According to DFT-LDA, w-GaN with 8.33% P on the anion sublattice (stress-free, Ga48P4N44 cell, single domain) (remark: the same calculation in r2SCAN+rVV10 missed its lab check) has a piezoelectric strain coefficient d$_{33}$ of 2.6 pm/V, a piezoelectric strain coefficient d$_{31}$ of -1.4 pm/V, a piezoelectric strain coefficient d$_{15}$ of -3.1 pm/V and a film piezoelectric modulus d33,f under substrate clamping, along c of 1.97 pm/V. According to r2SCAN meta-GGA, cadmium-doped wurtzite ZnS (8.33% of cation sites) (stress-free, one quasi-random Zn44Cd4S48 cell, single domain) (remark: not checked against measurements) has a piezoelectric strain coefficient d$_{33}$ of 2.3 pm/V, a piezoelectric strain coefficient d$_{31}$ of -1.4 pm/V, a piezoelectric strain coefficient d$_{15}$ of -4.2 pm/V and a film piezoelectric modulus d33,f under substrate clamping, along c of 1.35 pm/V. At the DFT (PBEsol) level, Y/F co-substituted polar orthorhombic Hf$_{0.5}$Zr$_{0.5}$O$_{2}$, Y at 12.5% of the cation sublattice and F at 6.25% of the anion sublattice (stress-free, one quasi-random Hf14Zr14Y4O60F4 cell, single domain, axis 1 the long one and 3 along the polarization as counted from fluorite) (remark: not checked against measurements) shows a piezoelectric strain coefficient d$_{33}$ of -2.0 pm/V, a piezoelectric strain coefficient d$_{31}$ of -2.3 pm/V, a piezoelectric strain coefficient d$_{32}$ of -2.1 pm/V, a piezoelectric strain coefficient d$_{15}$ of -2.6 pm/V, a piezoelectric strain coefficient d$_{24}$ of 8.3 pm/V and a film piezoelectric modulus d33,f under substrate clamping, along c of -3.47 pm/V. According to r2SCAN+rVV10, cation-codoped polar orthorhombic HfO$_{2}$ containing Sr (3.12% of cation sites) and Ta (6.25% of cation sites) (stress-free, one quasi-random Hf29Ta2SrO64 cell, single domain, axis 1 the long one and 3 along the polarization as counted from fluorite) (remark: not checked against measurements) has a piezoelectric strain coefficient d$_{33}$ of -2.1 pm/V, a piezoelectric strain coefficient d$_{31}$ of -3.0 pm/V, a piezoelectric strain coefficient d$_{32}$ of -1.8 pm/V, a piezoelectric strain coefficient d$_{15}$ of -2.2 pm/V, a piezoelectric strain coefficient d$_{24}$ of 7.2 pm/V and a film piezoelectric modulus d33,f under substrate clamping, along c of -3.64 pm/V. At the HSE06 hybrid DFT level, cation-codoped polar orthorhombic Hf$_{0.5}$Zr$_{0.5}$O$_{2}$ containing Ge (6.25% of cation sites) and Ce (6.25% of cation sites) (stress-free, one quasi-random Hf14Zr14Ge2Ce2O64 cell, single domain, axis 1 the long one and 3 along the polarization as counted from fluorite) (remark: not checked against measurements; uncertain, as one strain is very soft) shows a piezoelectric strain coefficient d$_{33}$ of -2.7 pm/V, a piezoelectric strain coefficient d$_{31}$ of -8.4 pm/V, a piezoelectric strain coefficient d$_{32}$ of -1.8 pm/V, a piezoelectric strain coefficient d$_{15}$ of -14.4 pm/V and a piezoelectric strain coefficient d$_{24}$ of 14.5 pm/V. At the DFT (PBEsol) level, In-substituted wurtzite ZnO (cation-site fraction 8.33%) with compensating cation vacancies (cation-site fraction 4.17%) (stress-free, one quasi-random Zn42In4O48 cell, single domain) (remark: the same calculation in r2SCAN+rVV10 missed its lab check; the gap is narrow, which makes responses unsure) shows a piezoelectric strain coefficient d$_{33}$ of 31.2 pm/V, a piezoelectric strain coefficient d$_{31}$ of -11.6 pm/V, a piezoelectric strain coefficient d$_{15}$ of -12.6 pm/V and a film piezoelectric modulus d33,f under substrate clamping, along c of 16.26 pm/V. At the r2SCAN meta-GGA level, polar orthorhombic (Pca21) ZrO2 with Y on 6.25% of the cation sites and Cl on 3.12% of the anion sites (stress-free, one quasi-random Zr30Y2O62Cl2 cell, single domain, axis 1 the long one and 3 along the polarization as counted from fluorite) (remark: not checked against measurements) shows a piezoelectric strain coefficient d$_{33}$ of -3.2 pm/V, a piezoelectric strain coefficient d$_{31}$ of -4.2 pm/V, a piezoelectric strain coefficient d$_{32}$ of -3.7 pm/V, a piezoelectric strain coefficient d$_{15}$ of -4.2 pm/V, a piezoelectric strain coefficient d$_{24}$ of 8.4 pm/V and a film piezoelectric modulus d33,f under substrate clamping, along c of -5.49 pm/V. According to DFT-LDA, cation-codoped polar orthorhombic ZrO$_{2}$ containing Y (6.25% of cation sites) and Mo (3.12% of cation sites) (stress-free, one quasi-random Zr29Y2MoO64 cell, single domain, axis 1 the long one and 3 along the polarization as counted from fluorite) (remark: not checked against measurements) has a piezoelectric strain coefficient d$_{33}$ of -3.7 pm/V, a piezoelectric strain coefficient d$_{31}$ of -1.4 pm/V, a piezoelectric strain coefficient d$_{32}$ of -3.0 pm/V, a piezoelectric strain coefficient d$_{15}$ of -2.1 pm/V, a piezoelectric strain coefficient d$_{24}$ of 9.9 pm/V and a film piezoelectric modulus d33,f under substrate clamping, along c of -5.22 pm/V. According to HSE06 hybrid DFT, Pca21 ZrO$_{2}$ with Se replacing 3.12% of the anions (stress-free, Zr32O62Se2 cell, single domain, axis 1 the long one and 3 along the polarization as counted from fluorite) (remark: not checked against measurements) has a piezoelectric strain coefficient d$_{33}$ of -1.9 pm/V, a piezoelectric strain coefficient d$_{31}$ of -2.7 pm/V, a piezoelectric strain coefficient d$_{32}$ of -5.1 pm/V, a piezoelectric strain coefficient d$_{15}$ of -4.1 pm/V, a piezoelectric strain coefficient d$_{24}$ of 10.1 pm/V and a film piezoelectric modulus d33,f under substrate clamping, along c of -4.43 pm/V. According to DFT (PBEsol), Ge-substituted wurtzite ZnO (cation-site fraction 2.08%) with compensating cation vacancies (cation-site fraction 2.08%) (stress-free, one quasi-random Zn46GeO48 cell, single domain) (remark: the same calculation in r2SCAN+rVV10 missed its lab check) has a piezoelectric strain coefficient d$_{33}$ of 12.1 pm/V, a piezoelectric strain coefficient d$_{31}$ of -6.2 pm/V, a piezoelectric strain coefficient d$_{15}$ of -13.8 pm/V and a film piezoelectric modulus d33,f under substrate clamping, along c of 6.04 pm/V. According to DFT-LDA, cation-codoped polar orthorhombic HfO$_{2}$ containing Al (9.38% of cation sites) and V (9.38% of cation sites) (stress-free, one quasi-random Hf26Al3V3O64 cell, single domain, axis 1 the long one and 3 along the polarization as counted from fluorite) (remark: not checked against measurements; functionals disagree widely) has a piezoelectric strain coefficient d$_{33}$ of -2.6 pm/V and a film piezoelectric modulus d33,f under substrate clamping, along c of -4.58 pm/V. At the r2SCAN+rVV10 level, polar orthorhombic Hf$_{0.5}$Zr$_{0.5}$O$_{2}$ whose cation sites are 12.5% Gd and 6.25% Si, with 3.12% of the O sites vacant to compensate (stress-free, one quasi-random Hf13Zr13Gd4Si2O62 cell, single domain, axis 1 the long one and 3 along the polarization as counted from fluorite) (remark: not checked against measurements; a more distorted form of the stress-free polar phase is lower) shows a piezoelectric strain coefficient d$_{33}$ of -2.4 pm/V, a piezoelectric strain coefficient d$_{31}$ of -1.5 pm/V, a piezoelectric strain coefficient d$_{32}$ of -1.5 pm/V, a piezoelectric strain coefficient d$_{15}$ of 0.3 pm/V, a piezoelectric strain coefficient d$_{24}$ of 9.4 pm/V and a film piezoelectric modulus d33,f under substrate clamping, along c of -3.35 pm/V. At the DFT-LDA level, wurtzite-type GaN substituted with calcium on 18.8% of the cation sites and compensating nitrogen vacancies on 6.25% of the nitrogen sites (stress-free, one quasi-random Ga39Ca9N45 cell, single domain) (remark: the same calculation in r2SCAN+rVV10 missed its lab check; the gap is narrow, which makes responses unsure) shows a piezoelectric strain coefficient d$_{33}$ of 7.2 pm/V, a piezoelectric strain coefficient d$_{31}$ of -3.3 pm/V, a piezoelectric strain coefficient d$_{15}$ of -5.5 pm/V and a film piezoelectric modulus d33,f under substrate clamping, along c of 4.82 pm/V. At the DFT-LDA level, calcium-doped wurtzite ZnS (33.3% of cation sites) (stress-free, one quasi-random Zn32Ca16S48 cell, single domain) (remark: not checked against measurements; uncertain, as one strain is very soft) shows a piezoelectric strain coefficient d$_{33}$ of 19.5 pm/V, a piezoelectric strain coefficient d$_{31}$ of -7.3 pm/V and a piezoelectric strain coefficient d$_{15}$ of -13.7 pm/V. At the r2SCAN+rVV10 level, La/H co-substituted polar orthorhombic ZrO$_{2}$, La at 3.12% of the cation sublattice and H at 1.56% of the anion sublattice (stress-free, one quasi-random Zr31LaO63H cell, single domain, axis 1 the long one and 3 along the polarization as counted from fluorite) (remark: not checked against measurements) shows a piezoelectric strain coefficient d$_{33}$ of -2.8 pm/V, a piezoelectric strain coefficient d$_{31}$ of -2.7 pm/V, a piezoelectric strain coefficient d$_{32}$ of -3.0 pm/V, a piezoelectric strain coefficient d$_{15}$ of -3.1 pm/V, a piezoelectric strain coefficient d$_{24}$ of 7.9 pm/V and a film piezoelectric modulus d33,f under substrate clamping, along c of -4.59 pm/V. At the DFT (PBEsol) level, cation-codoped polar orthorhombic HfO$_{2}$ containing Sc (9.38% of cation sites) and V (9.38% of cation sites) (stress-free, one quasi-random Hf26Sc3V3O64 cell, single domain, axis 1 the long one and 3 along the polarization as counted from fluorite) (remark: not checked against measurements; uncertain, as one strain is very soft; functionals disagree widely) shows a piezoelectric strain coefficient d$_{33}$ of -3.1 pm/V. At the r2SCAN+rVV10 level, Y/H co-substituted polar orthorhombic HfO$_{2}$, Y at 3.12% of the cation sublattice and H at 1.56% of the anion sublattice (stress-free, one quasi-random Hf31YO63H cell, single domain, axis 1 the long one and 3 along the polarization as counted from fluorite) (remark: not checked against measurements) shows a piezoelectric strain coefficient d$_{33}$ of -2.1 pm/V, a piezoelectric strain coefficient d$_{31}$ of -2.4 pm/V, a piezoelectric strain coefficient d$_{32}$ of -1.9 pm/V, a piezoelectric strain coefficient d$_{15}$ of -2.2 pm/V, a piezoelectric strain coefficient d$_{24}$ of 6.3 pm/V and a film piezoelectric modulus d33,f under substrate clamping, along c of -3.42 pm/V. At the r2SCAN+rVV10 level, La-substituted wurtzite Zn$_{0.67}$Mg$_{0.33}$O (cation-site fraction 4.17%) with compensating cation vacancies (cation-site fraction 2.08%) (stress-free, one quasi-random Zn29Mg16La2O48 cell, single domain) (remark: this method missed its lab check) shows a piezoelectric strain coefficient d$_{33}$ of 18.8 pm/V, a piezoelectric strain coefficient d$_{31}$ of -7.9 pm/V, a piezoelectric strain coefficient d$_{15}$ of -11.0 pm/V and a film piezoelectric modulus d33,f under substrate clamping, along c of 9.90 pm/V. According to r2SCAN+rVV10, w-ZnO with 8.33% S on the anion sublattice (stress-free, Zn48O44S4 cell, single domain) (remark: this method missed its lab check) has a piezoelectric strain coefficient d$_{33}$ of 11.7 pm/V, a piezoelectric strain coefficient d$_{31}$ of -5.9 pm/V, a piezoelectric strain coefficient d$_{15}$ of -13.9 pm/V and a film piezoelectric modulus d33,f under substrate clamping, along c of 5.75 pm/V.